Computed values

At the PBEsol level, CN2Ta2W in Cm (remark: doubtful) shows an intraband plasma frequency ω_p (isotropic average) of 1.700 eV.
According to PBEsol, BaCuP in P63/mmc (remark: doubtful) has an intraband plasma frequency ω_p (isotropic average) of 2.054 eV.
At the PBEsol level, antiperovskite Cu3NZn shows an intraband plasma frequency ω_p (isotropic average) of 4.569 eV, a ⟨ρλ⟩ (orientational average) of 13.19 10⁻¹⁶ Ω m², a Poisson's ratio from the Hill-averaged bulk and shear moduli of 0.380, a v_L (polycrystal) of 5.082 km/s, a S-wave velocity of the polycrystalline material of 2.235 km/s and a θ_D^el of 331.9 K.
According to PBEsol, Mg5Si in P-62m has an intraband plasma frequency ω_p (isotropic average) of 5.992 eV, an ab-plane unscreened plasma frequency of 5.709 eV, a c-axis Drude plasma frequency of 6.522 eV, a ⟨ρλ⟩ (orientational average) of 14.04 10⁻¹⁶ Ω m², a basal-plane resistivity scaling figure of merit (ρ_0λ) of 15.83 10⁻¹⁶ Ω m² and a c-axis resistivity scaling figure of merit (ρ_0λ) of 11.45 10⁻¹⁶ Ω m².
According to r2SCAN+rVV10, AlRh2W in P4/mmm has an intraband plasma frequency ω_p (isotropic average) of 5.398 eV, an ab-plane unscreened plasma frequency of 5.434 eV, a c-axis Drude plasma frequency of 5.326 eV, a ⟨ρλ⟩ (orientational average) of 13.86 10⁻¹⁶ Ω m², a basal-plane resistivity scaling figure of merit (ρ_0λ) of 13.39 10⁻¹⁶ Ω m² and a c-axis resistivity scaling figure of merit (ρ_0λ) of 14.89 10⁻¹⁶ Ω m².
According to r2SCAN, AlAu3Zr2 in P4/mmm has an intraband plasma frequency ω_p (isotropic average) of 6.183 eV, an ab-plane unscreened plasma frequency of 6.825 eV, a ⟨ρλ⟩ (orientational average) of 8.607 10⁻¹⁶ Ω m² and a basal-plane resistivity scaling figure of merit (ρ_0λ) of 6.908 10⁻¹⁶ Ω m².
According to PBEsol, AgLaY in Cmcm (remark: doubtful) has an intraband plasma frequency ω_p (isotropic average) of 3.368 eV and a ⟨ρλ⟩ (orientational average) of 15.40 10⁻¹⁶ Ω m².
According to PBEsol, Ga2NAs in R3m (at 3 GPa) (remark: doubtful) has an intraband plasma frequency ω_p (isotropic average) of 2.536 eV, an ab-plane unscreened plasma frequency of 2.866 eV and a c-axis Drude plasma frequency of 1.694 eV.
According to PBEsol, AlGeTa in P4/nmm has an intraband plasma frequency ω_p (isotropic average) of 4.753 eV, an ab-plane unscreened plasma frequency of 5.308 eV, a c-axis Drude plasma frequency of 3.380 eV, a ⟨ρλ⟩ (orientational average) of 13.15 10⁻¹⁶ Ω m², a basal-plane resistivity scaling figure of merit (ρ_0λ) of 10.65 10⁻¹⁶ Ω m² and a c-axis resistivity scaling figure of merit (ρ_0λ) of 24.79 10⁻¹⁶ Ω m².
According to r2SCAN, barium disilicide (BaSi2) in P63mc (remark: doubtful: two programs disagree under PBEsol) has an intraband plasma frequency ω_p (isotropic average) of 1.742 eV.
At the PBEsol level, Ge2SrZn2 in C2/m (remark: doubtful) shows an intraband plasma frequency ω_p (isotropic average) of 2.135 eV.
According to r2SCAN, AgGaSc in Imm2 has an intraband plasma frequency ω_p (isotropic average) of 3.579 eV and a ⟨ρλ⟩ (orientational average) of 19.78 10⁻¹⁶ Ω m².
According to PBEsol, AlBaGa2Zn2 in P-3m1 has an intraband plasma frequency ω_p (isotropic average) of 5.713 eV, an ab-plane unscreened plasma frequency of 6.527 eV, a c-axis Drude plasma frequency of 3.568 eV, a ⟨ρλ⟩ (orientational average) of 13.09 10⁻¹⁶ Ω m², a basal-plane resistivity scaling figure of merit (ρ_0λ) of 10.51 10⁻¹⁶ Ω m² and a c-axis resistivity scaling figure of merit (ρ_0λ) of 25.70 10⁻¹⁶ Ω m².
At the PBEsol level, As2Ni2Zr in P-3m1 shows an intraband plasma frequency ω_p (isotropic average) of 4.859 eV, an ab-plane unscreened plasma frequency of 4.791 eV, a c-axis Drude plasma frequency of 4.994 eV, a ⟨ρλ⟩ (orientational average) of 10.32 10⁻¹⁶ Ω m², a basal-plane resistivity scaling figure of merit (ρ_0λ) of 10.69 10⁻¹⁶ Ω m² and a c-axis resistivity scaling figure of merit (ρ_0λ) of 9.643 10⁻¹⁶ Ω m².
At the r2SCAN level, BaCu2SrZn2 in P-3m1 shows an intraband plasma frequency ω_p (isotropic average) of 4.606 eV, an ab-plane unscreened plasma frequency of 5.253 eV, a c-axis Drude plasma frequency of 2.909 eV, a ⟨ρλ⟩ (orientational average) of 17.51 10⁻¹⁶ Ω m², a basal-plane resistivity scaling figure of merit (ρ_0λ) of 13.90 10⁻¹⁶ Ω m² and a c-axis resistivity scaling figure of merit (ρ_0λ) of 36.44 10⁻¹⁶ Ω m².
At the r2SCAN level, Hf4Ti in R-3m (remark: doubtful) shows an intraband plasma frequency ω_p (isotropic average) of 2.943 eV, an ab-plane unscreened plasma frequency of 3.046 eV, a c-axis Drude plasma frequency of 2.726 eV, a ⟨ρλ⟩ (orientational average) of 19.97 10⁻¹⁶ Ω m², a basal-plane resistivity scaling figure of merit (ρ_0λ) of 18.49 10⁻¹⁶ Ω m² and a c-axis resistivity scaling figure of merit (ρ_0λ) of 23.81 10⁻¹⁶ Ω m².
According to PBEsol, Si2Ta2VZr in Cm (remark: doubtful) has an intraband plasma frequency ω_p (isotropic average) of 3.572 eV.
At the r2SCAN level, AgMg2Pt in Cmmm shows an intraband plasma frequency ω_p (isotropic average) of 7.118 eV and a ⟨ρλ⟩ (orientational average) of 10.60 10⁻¹⁶ Ω m².
According to r2SCAN, Ta2WIr in Fm-3m has an intraband plasma frequency ω_p (isotropic average) of 5.353 eV and a ⟨ρλ⟩ (orientational average) of 9.741 10⁻¹⁶ Ω m².
According to SOGGA, CuPtW2 in P4/mmm has an intraband plasma frequency ω_p (isotropic average) of 6.350 eV, an ab-plane unscreened plasma frequency of 6.591 eV, a c-axis Drude plasma frequency of 5.839 eV, a ⟨ρλ⟩ (orientational average) of 6.972 10⁻¹⁶ Ω m², a basal-plane resistivity scaling figure of merit (ρ_0λ) of 6.449 10⁻¹⁶ Ω m² and a c-axis resistivity scaling figure of merit (ρ_0λ) of 8.324 10⁻¹⁶ Ω m².
According to PBEsol, PdTe4Zr in P-3m1 (remark: doubtful) has an intraband plasma frequency ω_p (isotropic average) of 2.953 eV, an ab-plane unscreened plasma frequency of 3.249 eV and a c-axis Drude plasma frequency of 2.247 eV.
At the PBEsol level, IrLa2Rh in Fm-3m shows an intraband plasma frequency ω_p (isotropic average) of 3.183 eV, a ⟨ρλ⟩ (orientational average) of 24.36 10⁻¹⁶ Ω m², a Poisson's ratio from the Hill-averaged bulk and shear moduli of 0.435, a v_L (polycrystal) of 3.418 km/s, a S-wave velocity of the polycrystalline material of 1.161 km/s and a θ_D^el of 140.1 K.
According to r2SCAN, NiTa3 in P4/mmm has an intraband plasma frequency ω_p (isotropic average) of 4.907 eV, an ab-plane unscreened plasma frequency of 5.266 eV, a c-axis Drude plasma frequency of 4.098 eV, a ⟨ρλ⟩ (orientational average) of 9.138 10⁻¹⁶ Ω m², a basal-plane resistivity scaling figure of merit (ρ_0λ) of 7.680 10⁻¹⁶ Ω m² and a c-axis resistivity scaling figure of merit (ρ_0λ) of 14.73 10⁻¹⁶ Ω m².
At the r2SCAN level, TiAl3-type Ga3Nb (+0.8% uniaxial strain along [001]) (remark: doubtful) shows an intraband plasma frequency ω_p (isotropic average) of 2.152 eV and a c-axis Drude plasma frequency of 2.317 eV.